Computed values

1. ZrSiO4 (I4_1/amd, tetragonal), Al–P defect pair (Al_Si–P_Si), charge +1, spin 1/2, about Cs symmetry, nucleus: Si with 4 O at 1.63 Å, 3.32 Å from the atom with the most spin: r2SCAN on HSE06 geometries (remark: the isotropic part lacks core polarization) isotropic ²⁹Si hyperfine coupling a 2.90 MHz, axial ²⁹Si hyperfine coupling b (A∥ = a + 2b) -0.27 MHz
2. amorphous 3:1:2 indium-gallium-zinc oxide, O atom (bonded to 1 In, 1 Ga and 1 Zn; 2.51 Å from the defect) at interstitial H (charge +1; as a hydroxyl; nearest metals Zn at 2.4 Å, Zn at 2.5 Å, Zn at 2.7 Å, Zn at 2.8 Å and Ga at 3.1 Å): LAK on r2SCAN geometries (remark: such values missed their lab check; a learned potential made the glass) quadrupole coupling C_Q of ¹⁷O 4.52 MHz
3. bare (111)-oriented silver surface, surface Ag atom (bonded to 9 Ag, and to C of the adsorbate; 0.2 Å above the adsorbate-free surface's top heavy atom) beside the adsorbed product of the step AlMe3 → AlMe2* + Me*, coverage 0.87 per nm²: RPBE ΔSCF on r2SCAN+rVV10 geometries (remark: its lab check passed, but had no case like this; the product may have lower forms) core-level Ag 3d5/2 binding energy (from the Fermi level, calibrated to one measured line) 368.16 eV, core-level Ag 3d5/2 binding-energy shift (relative to the substrate's own line) -0.16 eV
4. reaction SiHCl3* → SiCl3* + H* on Si-terminated PtSi(011) (axes b < a < c) precovered with 3.8 CH2CHCH2 per nm², 1.58 nm² cell: harmonic transition-state theory on r2SCAN+rVV10//rev-vdW-DF2 (remark: the same calculation in rev-vdW-DF2 missed its lab check on clean surfaces' barriers; the barrier may be too high, as the path starts above the reactants' lowest state; may be too fast, as any rise to the separated fragments isn't counted) log10 of the forward rate constant in s⁻¹ (200 °C) 1.3, log10 of the forward rate constant in s⁻¹ (300 °C) 3.2, log10 of the forward rate constant in s⁻¹ (400 °C) 4.5, log10 of the reaction probability per collision from the gas (300 °C, if the layer doesn't block it) -9.2
5. gaseous CoCp(thf)⁺, cation of: (cyclopentadienyl)(tetrahydrofuran)cobalt: ωB97M-V//ωB97X-D3(BJ) ground-state spin multiplicity 4
6. gaseous PdF(hfac), name: fluoro(hexafluoroacetylacetonato)palladium: binary-encounter-Bethe (BEB) theory on Hartree-Fock orbitals with an ωB97M-V threshold (remark: not checked against measurements) total electron-impact ionization cross section at 12 eV 0.182 Å², total electron-impact ionization cross section at 15 eV 0.643 Å², total electron-impact ionization cross section at 20 eV 2.56 Å², total electron-impact ionization cross section at 30 eV 8.21 Å², total electron-impact ionization cross section at 50 eV 15.1 Å², total electron-impact ionization cross section at 70 eV 18.0 Å²
7. SiCl4* dissociation to SiCl3* + Cl* on the (112) face of Si-terminated tetragonal MoSi2 carrying 1.8 C6H6 per nm², 1.65 nm² cell: harmonic transition-state theory on optB88-vdW//rev-vdW-DF2 (remark: the same calculation in rev-vdW-DF2 missed its lab check on clean surfaces' barriers; may be too fast, as any rise to the separated fragments isn't counted) log10 of the forward rate constant in s⁻¹ (200 °C) 5.2, log10 of the forward rate constant in s⁻¹ (300 °C) 6.4, log10 of the forward rate constant in s⁻¹ (400 °C) 7.3, log10 of the reaction probability per collision from the gas (300 °C, if the layer doesn't block it) -3.4
8. N vacancy near the SiO2/Si3N4 interface, 1.8 Å into the amorphous Si3N4 from interface 1: HISS (remark: one site in one model; shallow levels aren't counted; the defect moves or rebonds away from this site) stable charge with the Fermi level at the VBM of amorphous Si3N4 1 e, stable charge with the Fermi level at the CBM of amorphous Si3N4 -1 e
9. N at a subsurface interstitial site of Si-terminated NiSi2(111), the most weakly bound atom of an adsorbed layer of 5.9 N atoms/nm² (3 per cell), with the others left on the surface, most stable site up to 2.58 Å deep: BEEF-vdW on rescaled rev-vdW-DF2 geometries (remark: the same calculation in rev-vdW-DF2 missed its lab check on pure metals; the layer reconstructs the surface, and other reconstructions may be lower) energy relative to N on the surface 0.14 eV
10. beta-Ga2O3 (C2/m, monoclinic), Ca–vacancy defect pair (Ca_Ga–v_Ga), in its lowest form at each charge: HSE06 (remark: the supercell may bias an open shell's anisotropy; not checked against measurements) lowest principal value of the elastic dipole (positive if it expands the crystal) (charge -1, Fermi level at the valence band top) 2.6 eV, middle principal value of the elastic dipole (positive if it expands the crystal) (charge -1, Fermi level at the valence band top) 16.2 eV, highest principal value of the elastic dipole (positive if it expands the crystal) (charge -1, Fermi level at the valence band top) 19.6 eV
11. gaseous InCl(NH2)2, name: diamidochloroindium: binary-encounter-Bethe (BEB) theory on G0W0 levels//ωB97X-D3(BJ) (remark: this method missed its lab check) peak total electron-impact ionization cross section 13.3 Å²
12. α-GaN, Fe–In defect pair (Fe_Ga–In_Ga), charge 0, spin 5/2, about Cs symmetry, nucleus: Ga with 4 N at 1.94 to 1.95 Å, 3.15 Å from the atom with the most spin, mean of 2 alike: r2SCAN on HSE06 geometries quadrupole coupling eQVzz/h of ⁶⁹Ga 3.30 MHz, net spin on the atom (in its Voronoi cell) 0.009 electrons